crystal, case, method, remark, result
Sc-substituted wurtzite GaN (8.33% cation-site substitution), "(0001) monodomain film, in-plane biaxial strain 0%, a single quasi-random Ga44Sc4N48 configuration", r²SCAN+rVV10, -, clamped-ion piezoelectric constant e33 -0.88 C/m²; internal-strain part of the piezoelectric constant e33 1.87 C/m²; clamped-ion elastic constant C33 435 GPa
hexagonal wurtzite AlN with a cation-site Ca fraction of 8.33% and an anion-site O fraction of 8.33%, "zero external stress, random alloy modelled by one Al44Ca4N44O4 SQS, no domain walls", r²SCAN+rVV10, -, clamped-ion piezoelectric constant e33 -0.40 C/m²; internal-strain part of the piezoelectric constant e33 2.06 C/m²; clamped-ion elastic constant C33 427 GPa
polar o-phase (Pca21) Hf0.5Zr0.5O2 containing uncompensated O vacancies at a site concentration of 1.56%, "(001) film, +2% biaxial strain, Hf16Zr16O63 SQS cell, single domain, axis 1 = long axis, axis 3 ∥ P (fluorite reference)", r²SCAN+rVV10, -, clamped-ion piezoelectric constant e33 0.60 C/m²; internal-strain part of the piezoelectric constant e33 -2.92 C/m²; clamped-ion elastic constant C33 412 GPa
wurtzite GaN with Lu on 16.7% of the cation sites, "(0001) film at -3% biaxial strain, one quasi-random Ga40Lu8N48 cell, single domain", r²SCAN+rVV10, -, clamped-ion piezoelectric constant e33 -0.99 C/m²; internal-strain part of the piezoelectric constant e33 1.59 C/m²; clamped-ion elastic constant C33 444 GPa
wurtzite AlN with 16.7% Ca and 16.7% Si on the cation sublattice, "(0001) monodomain film, in-plane biaxial strain -2%, a single quasi-random Al32Ca8Si8N48 configuration", r²SCAN+rVV10, functionals disagree widely, clamped-ion piezoelectric constant e33 -0.54 C/m²; internal-strain part of the piezoelectric constant e33 1.18 C/m²
polar orthorhombic (Pca21) Hf0.5Zr0.5O2 with Ti on 6.25% of the cation sites, "(111) film at 0% biaxial strain, one quasi-random Hf15Zr15Ti2O64 cell, single domain, axis 1 the long one and 3 along the polarization as counted from fluorite", r²SCAN+rVV10, -, clamped-ion piezoelectric constant e33 0.65 C/m²; internal-strain part of the piezoelectric constant e33 -2.48 C/m²; clamped-ion elastic constant C33 440 GPa
wurtzite GaN with 8.33% Ca and 8.33% Si on the cation sublattice, "(0001) monodomain film, in-plane biaxial strain -2%, a single quasi-random Ga40Ca4Si4N48 configuration", r²SCAN+rVV10, -, clamped-ion piezoelectric constant e33 -0.89 C/m²; internal-strain part of the piezoelectric constant e33 1.37 C/m²; clamped-ion elastic constant C33 469 GPa
"Gd,Ga-codoped polar orthorhombic (Pca2_1) Hf0.5Zr0.5O2 with Gd on 3.12% and Ga on 3.12% of the cation sites and compensating vacancies on 1.56% of the O sites", "zero stress, single Hf15Zr15GdGaO63 SQS, single domain, axis 1 ∥ long axis, axis 3 ∥ P (fluorite reference)", r²SCAN+rVV10, -, clamped-ion piezoelectric constant e33 0.60 C/m²; internal-strain part of the piezoelectric constant e33 -1.87 C/m²; clamped-ion elastic constant C33 439 GPa